Simulation summary

We ran HSE06 on r2SCAN+rVV10 geometries on Sc,Ta-codoped polar orthorhombic HfO2 (Pca2₁) with 3.12% Sc and 3.12% Ta on the cation sites (zero external stress, single Hf30ScTaO64 SQS cell, concerted ferroelectric switching by O migration across the cation layers via Pbcm) and found that its theoretical band gap (at the transition state) is 5.42 eV. When B2 PdLu (r2SCAN-relaxed structure) is calculated with r2SCAN + Boltzmann transport with a constant mean free path (remark: not checked against measurements), the transverse orbital magnetoresistance Δρ/ρ at Bλ = 100 T nm (averaged over three axes) is 0.54 %, the transverse orbital magnetoresistance Δρ/ρ at Bλ = 1000 T nm (averaged over three axes) is 14 %, the orbital magnetoresistance with field parallel to current (average of three axes, B times mean free path = 100 T nm) is 0.44 % and the orbital magnetoresistance with field parallel to current (average of three axes, B times mean free path = 1000 T nm) is 9.5 %. We ran DFT (PBEsol) on silicon [Fd-3m] (sheared along [11-2] on (111), cell otherwise free to relax) and found that its shear force per unit deformed area at 21% shear strain is 6.36 GPa, its shear force per unit deformed area at 24.5% shear strain is 6.58 GPa, its shear force per unit deformed area at 28% shear strain is 6.68 GPa and its shear force per unit deformed area at 31.5% shear strain is 6.50 GPa. When an O atom (in C5H7O2; bonded to C, and to Al of the surface; accepting an H bond from O; one of 2 alike) of reacted acetylacetone (enol) (split into C5H7O2 (on Al) and H (on O)) on bare α-Al2O3 (0001) substrate (surface concentration Γ = 0.73 nm⁻²) is calculated with PBEsol ΔSCF on r2SCAN+rVV10 geometries (remark: not checked against measurements; other products may be lower), the O 1s binding energy shift relative to O bonded to C in gas-phase acetylacetone is 0.16 eV. We ran PBE0-D3(BJ)/SMD//B3LYP-D4 with no outer waters on the aqueous conversion of [Ni(C6H5O7)(H2O)3]⁻ (octahedral, triplet, ligand bound by 1 alcohol OH and 2 carboxyl O, protonated at coordinated alcohol O) to [Ni(C6H5O7)(H2O)4]⁻ (octahedral, triplet, ligand bound by 1 alcohol OH and 1 carboxyl O, protonated at coordinated alcohol O) (balanced by liquid water; ligand, in any protonation state: citrate) (remark: not checked against measurements) and found that its standard Gibbs free energy change at 25 °C is 28.0 kJ/mol. We ran r2SCAN meta-GGA on Si (Fd-3m) substitutionally doped with 1.5×10²¹ cm⁻³ As (3.12 at.%) (periodic dopants in the neutral charge state, lattice vectors of the r2SCAN-relaxed undoped host, spin-orbit effects omitted) (remark: not checked against measurements) and found that its rms electron–defect scattering matrix element of the dopant multiplied by supercell volume Ω, for q = 1.15 Å⁻¹ at 0.13 eV from the conduction band edge is 36 eV Å³. When the isolated neutral As–Hg diatomic system (lowest state found, classical two-body scattering using the repulsive portion of V(R), COM collision energy) is calculated with scalar-relativistic LDA (remark: not checked against measurements), the cross section for momentum transfer at an energy of 100 eV is 4.85 Å², the cross section for momentum transfer at an energy of 300 eV is 3.19 Å², the cross section for momentum transfer at an energy of 1000 eV is 1.82 Å² and the cross section for momentum transfer at an energy of 3000 eV is 1.00 Å². When the reaction MoH2Cp2* → MoH2(cyclo[CCHCHCHCH])(Cp)* + H* on Si-terminated Mo3Si(110) is calculated with rev-vdW-DF2 (remark: this method puts whole depositions too far uphill), the reaction energy relative to isolated adsorbed species, without coadsorbate interactions is -1.09 eV. When the V_Al defect in LiAl3 [Pm-3m] is calculated with RPBE + transition-state theory with r2SCAN vibrations (remark: the same calculation in r2SCAN missed its lab check on diffusion in compounds; its lowest form is Li vacancy plus Li on Al's site), the base-10 logarithm of the defect diffusivity in cm²/s at 300 °C is -8.6. We ran HSE06 + Boltzmann transport with a constant mean free path on Re2C [P63/mmc] (r2SCAN-relaxed structure) (remark: not checked against measurements) and found that its transverse orbital magnetoresistance Δρ/ρ at Bλ = 100 T nm (averaged over three axes) is 0.12 %, its transverse orbital magnetoresistance Δρ/ρ at Bλ = 1000 T nm (averaged over three axes) is 7.7 %, its orbital magnetoresistance with field parallel to current (average of three axes, B times mean free path = 100 T nm) is 0.037 % and its orbital magnetoresistance with field parallel to current (average of three axes, B times mean free path = 1000 T nm) is 2.5 %. When a cluster of 2 W atoms on a single layer of 1T-SnS2 (energetically lowest form found, including reactive binding to the surface) is calculated with rev-vdW-DF2 (remark: the same calculation in r2SCAN+rVV10 missed its lab check; it reacts with the surface, and a lower structure may well be missing), the energy gain per atom on clustering of isolated adatoms (positive if clustering is favourable) is 0.59 eV, the excess energy per atom relative to the bulk metal is 0.74 eV and the binding energy per atom relative to free atoms (positive = bound) is 7.99 eV. When the elementary step BHCl* + * → BCl* + H* on W(110) is calculated with RPBE//rev-vdW-DF2 (remark: not checked against measurements), the reaction energy relative to isolated adsorbed species, without coadsorbate interactions is -0.31 eV. We ran r2SCAN meta-GGA on Sc-doped polar orthorhombic ZrO2 (Pca2₁) with Sc on 18.8% of cation sites and charge-compensating vacancies on 4.69% of O sites (σ = 0, Zr26Sc6O61 SQS (one configuration), monodomain, direction 1 = longest axis, direction 3 = +P defined from the fluorite structure) (remark: not checked against measurements; a more distorted form of the stress-free polar phase is lower) and found that its elastic stiffness constant C44 is 46 GPa, its elastic stiffness constant C55 is 53 GPa and its elastic stiffness constant C66 is 78 GPa. We ran RPBE//rev-vdW-DF2 on splitting of surface-bound RuO(acac) into RuO* and acac* at Ru(10-11) (acac: acetylacetonate) (remark: DFT didn't follow the whole path) and found that its transition-state energy relative to the adsorbed reactant is 0.52 eV. We ran harmonic transition-state theory on optB88-vdW//rev-vdW-DF2 on the elementary step CH3CH(CH3)OH* + * → CH3CH(CH2)OH* + H* on Mo(110) (remark: the same calculation in rev-vdW-DF2 missed its lab check on barriers) and found that its log10 of the rate constant of the forward reaction in s⁻¹ at 200 °C is 5.8, its log10 of the rate constant of the forward reaction in s⁻¹ at 300 °C is 6.9, its log10 of the rate constant of the forward reaction in s⁻¹ at 400 °C is 7.7, its 300 °C reverse rate constant per site at unit coverages, log10(k/s⁻¹) is 2.9 and its log10 of the probability of reaction per surface impingement from the gas at 300 °C is -0.9. When the RhO + H channel of gas-phase Rh(O)H dissociation is calculated with B2GP-PLYP-D3(BJ)//ωB97X-D3(BJ) (remark: not checked against measurements), the bond dissociation energy (BDE) at 0 K is 2.48 eV.